First-principles data

C2(ads) on CHC-precovered Rh(211) with a CHC areal density of 3.7 × 10^14 cm⁻², A = 1.07 nm² by rev-vdW-DF2 -> shortest bond from adsorbate C to surface Rh 1.93 Å, C-C bond length within the adsorbate 1.36 Å
C2H4_ad on the RhAl(110) facet terminated by both Al and Rh and already bearing Al(CH3) at a surface density of 4.0 nm⁻², A = 1.01 nm² by rev-vdW-DF2 (remark: the layer rearranges into a lower form than its reference) -> shortest bond from adsorbate C to surface Rh 2.22 Å, C-H bond length within the adsorbate 1.09 Å, C-C bond length within the adsorbate 1.41 Å